InBeF$_3$ (space group Pnma) by DFT-r2SCAN → electron density-of-states effective mass 1.3 m_e, 300 K effective density of conduction-band states N$_C$ 3.9e+19 per cm³, energy difference between the first and second conduction bands 0.00 eV, hole effective mass m$_p$* 1.2 m_e, m*$_{DOS}$,h 1.5 m_e, effective density of states for holes at T = 300 K 4.5e+19 per cm³
Ba$_2$GeSe$_4$ (space group Ama2) by r2SCAN+rVV10 → electron density-of-states effective mass 0.51 m_e, 300 K effective density of conduction-band states N$_C$ 9.2e+18 per cm³, energy difference between the first and second conduction bands 0.51 eV, hole effective mass m$_p$* 1.4 m_e, m*$_{DOS}$,h 1.7 m_e, effective density of states for holes at T = 300 K 5.7e+19 per cm³
Cu$_3$CaBa$_2$F$_{14}$ (space group C2/c) by DFT-r2SCAN → electron density-of-states effective mass 15 m_e, 300 K effective density of conduction-band states N$_C$ 1.5e+21 per cm³, separation between the lowest conduction band and the next one of the same spin 0.00 eV, m*$_{DOS}$,h 17 m_e, effective density of states for holes at T = 300 K 1.7e+21 per cm³, ΔE to next VB (same spin) 0.00 eV
CoK$_2$I$_4$ (space group P2$_1$/m) by r2SCAN+U+rVV10 → electron density-of-states effective mass 13 m_e, 300 K effective density of conduction-band states N$_C$ 1.1e+21 per cm³, separation between the lowest conduction band and the next one of the same spin 0.00 eV, hole effective mass m$_p$* 2.6 m_e, m*$_{DOS}$,h 3.3 m_e, effective density of states for holes at T = 300 K 1.5e+20 per cm³
SnCdNa$_2$Se$_4$ (space group I$\bar{4}$) by r2SCAN+rVV10 → electron density-of-states effective mass 0.26 m_e, 300 K effective density of conduction-band states N$_C$ 3.3e+18 per cm³, energy difference between the first and second conduction bands 1.79 eV, hole effective mass m$_p$* 0.77 m_e, m*$_{DOS}$,h 0.79 m_e, effective density of states for holes at T = 300 K 1.8e+19 per cm³
CuCoF7 (space group Imma) by r2SCAN+U → electron density-of-states effective mass 2.9 m_e, 300 K effective density of conduction-band states N$_C$ 1.2e+20 per cm³, separation between the lowest conduction band and the next one of the same spin 0.39 eV, hole effective mass m$_p$* 6.0 m_e, m*$_{DOS}$,h 9.0 m_e, effective density of states for holes at T = 300 K 6.7e+20 per cm³
NaAlF$_4$ (sodium tetrafluoroaluminate) (space group P2$_1$/c) by DFT-r2SCAN → electron density-of-states effective mass 0.57 m_e, 300 K effective density of conduction-band states N$_C$ 1.1e+19 per cm³, energy difference between the first and second conduction bands 4.35 eV, hole effective mass m$_p$* 4.4 m_e, m*$_{DOS}$,h 6.4 m_e, effective density of states for holes at T = 300 K 4e+20 per cm³
Na2HoYS4 (space group P2/m) by DFT-r2SCAN → electron density-of-states effective mass 1.2 m_e, 300 K effective density of conduction-band states N$_C$ 3.3e+19 per cm³, energy difference between the first and second conduction bands 0.01 eV, hole effective mass m$_p$* 1.0 m_e, m*$_{DOS}$,h 2.1 m_e, effective density of states for holes at T = 300 K 7.4e+19 per cm³
GaRbPo$_2$ (space group I4/mcm) by r2SCAN+rVV10 → electron density-of-states effective mass 0.26 m_e, 300 K effective density of conduction-band states N$_C$ 3.3e+18 per cm³, energy difference between the first and second conduction bands 1.83 eV, hole effective mass m$_p$* 0.65 m_e, m*$_{DOS}$,h 2.2 m_e, effective density of states for holes at T = 300 K 8e+19 per cm³
NpAgRbBr$_6$ (space group P$\bar{3}$1c) by r2SCAN+rVV10 → electron density-of-states effective mass 6.0 m_e, 300 K effective density of conduction-band states N$_C$ 3.6e+20 per cm³, separation between the lowest conduction band and the next one of the same spin 0.00 eV, energy offset to the CBM of the other spin channel 0.64 eV, hole effective mass m$_p$* 8.4 m_e, m*$_{DOS}$,h 5.7 m_e
K2MgHf2Se6 (space group C2/m) by r2SCAN+rVV10 → electron density-of-states effective mass 1.8 m_e, 300 K effective density of conduction-band states N$_C$ 5.9e+19 per cm³, energy difference between the first and second conduction bands 0.22 eV, hole effective mass m$_p$* 0.64 m_e, m*$_{DOS}$,h 1.7 m_e, effective density of states for holes at T = 300 K 5.4e+19 per cm³
hexagonal Rb3Bi (space group P63/mmc) by r2SCAN+rVV10 → electron density-of-states effective mass 0.11 m_e, 300 K effective density of conduction-band states N$_C$ 8.6e+17 per cm³, energy difference between the first and second conduction bands 2.01 eV, hole effective mass m$_p$* 2.5 m_e, m*$_{DOS}$,h 6.8 m_e, effective density of states for holes at T = 300 K 4.5e+20 per cm³
ZnMn$_2$P$_2$O$_8$ (space group C2/c) by r2SCAN+U → electron density-of-states effective mass 0.47 m_e, 300 K effective density of conduction-band states N$_C$ 8.1e+18 per cm³, separation between the lowest conduction band and the next one of the same spin 0.51 eV, hole effective mass m$_p$* 8.1 m_e, m*$_{DOS}$,h 6.8 m_e, effective density of states for holes at T = 300 K 4.5e+20 per cm³
Zn3O(SO4)2 (space group Cmcm) by DFT-r2SCAN → electron density-of-states effective mass 0.45 m_e, 300 K effective density of conduction-band states N$_C$ 7.7e+18 per cm³, energy difference between the first and second conduction bands 1.81 eV, hole effective mass m$_p$* 2.5 m_e, m*$_{DOS}$,h 2.6 m_e, effective density of states for holes at T = 300 K 1e+20 per cm³
WFe$_2$Ba$_3$O$_9$ (space group P6$_3$mc) by r2SCAN+U → electron density-of-states effective mass 3.2 m_e, 300 K effective density of conduction-band states N$_C$ 1.4e+20 per cm³, separation between the lowest conduction band and the next one of the same spin 0.09 eV, hole effective mass m$_p$* 5.1 m_e, m*$_{DOS}$,h 6.0 m_e, effective density of states for holes at T = 300 K 3.7e+20 per cm³
NpTlBr$_5$ (space group C2/c) by r2SCAN+rVV10 → electron density-of-states effective mass 11 m_e, 300 K effective density of conduction-band states N$_C$ 9.2e+20 per cm³, separation between the lowest conduction band and the next one of the same spin 0.01 eV, hole effective mass m$_p$* 2.9 m_e, m*$_{DOS}$,h 2.9 m_e, effective density of states for holes at T = 300 K 1.2e+20 per cm³